Computed values

CrAlB₃(010) (space group Cm), film thickness 5.9 Å | LDA (remark: doubtful) | work function: 4.39 eV
LuGaO3 (space group C2/m), (001) surface, 6.0 Å film | GGA-PBEsol | electron affinity: 4.42 eV
KMgP (space group Cmme), barium on the potassium site, 1 in every 8, with -4.5% equibiaxial strain parallel to (110) in the ordered crystal's frame | GGA-PBE (remark: doubtful: it includes the strain energy of another functional's geometry) | substitution energy: 0.50 eV
Sc₄InN₅ (space group R3̄m), neutral fluorine at an interstitial site, supercell size: 30 atoms | GGA-PBEsol (remark: doubtful) | net spin moment of the cell: 0.320 μB | largest spin moment on one atom: 0.068 μB
NaCl-type cadmium selenide(110), film thickness 16.0 Å | GGA-PBEsol | work function: 5.03 eV
Ga₃AsP₂ (space group Cmc2₁) | GGA-PBEsol | lattice constant a: 11.64 Å | lattice constant b: 6.724 Å | lattice constant c: 6.398 Å | density: 4.589 g/cm³ | mean distance to the nearest neighbour: 2.367 Å | shortest distance between two atoms: 2.352 Å
silver chloride, (001) slab, about 11 Å thick, with lithium in place of the outermost silver | PBE+D3 | ionization energy: 5.45 eV
silicon nitride, (0001) slab, about 7 Å thick, with arsenic in place of the outermost nitrogen | GGA-PBE | electron affinity: 4.06 eV